Calculated properties

Ag2SnTe2S (Cmc21) by r2SCAN+rVV10 => ρ 5.80 g cm⁻³, formation energy with respect to competing phases 70 meV atom⁻¹, energy of cohesion 3.12 eV atom⁻¹